{"formula": "YCo2B2", "sg": "I4/mmm", "xc": "r2SCAN", "formation energy from the elements [eV atom⁻¹]": -0.53}
{"formula": "potassium metaantimonate (KSbO3)", "sg": "R-3", "xc": "r2SCAN", "formation energy from the elements [eV atom⁻¹]": -1.78}
{"formula": "BaBi3O4TeI", "sg": "Pmn21", "xc": "r2SCAN", "formation energy from the elements [eV atom⁻¹]": -1.48}
{"formula": "Ba4NiO5", "sg": "Immm", "xc": "r²SCAN+U", "formation energy from the elements [eV atom⁻¹]": -2.49}
{"formula": "Hg2Ta2O7 pyrochlore", "xc": "HSE06", "formation energy from the elements [eV atom⁻¹]": -2.00}
{"formula": "dipotassium cyanamide (K2CN2)", "sg": "C2/m", "xc": "r2SCAN", "formation energy from the elements [eV atom⁻¹]": -0.60}
{"formula": "InGaSe3S2", "sg": "P1", "xc": "r²SCAN+rVV10", "formation energy from the elements [eV atom⁻¹]": -0.48}
{"formula": "chalcopyrite zinc silicon diarsenide", "measured": "formation enthalpy -92.9 kJ/mol", "xc": "r²SCAN+rVV10", "formation energy from the elements [eV atom⁻¹]": -0.27}
{"formula": "Na5Mg3SbN", "sg": "P4mm", "xc": "r2SCAN", "formation energy from the elements [eV atom⁻¹]": -0.31}
{"formula": "MgHgSb2", "sg": "P21/c", "xc": "r2SCAN", "formation energy from the elements [eV atom⁻¹]": -0.14}
{"formula": "Ba3Cu2O6", "sg": "Cmmm", "xc": "HSE06+D3", "formation energy from the elements [eV atom⁻¹]": -1.75}
{"formula": "Lu2Hf2N3", "sg": "C2/m", "xc": "r2SCAN", "formation energy from the elements [eV atom⁻¹]": -1.70}